Calculated properties

## low-density amorphous structure of InGaZnO4 at 5.24 grams per cubic centimetre, Ga atom (bonded to 4 O at 1.81 to 1.86 Å), quenched sample no. 7, free of defects
r2SCAN results
remark: such values missed their lab check; a learned potential made the glass
gallium-71 quadrupolar coupling C_Q: 11.5 MHz
quadrupole asymmetry parameter η: 0.71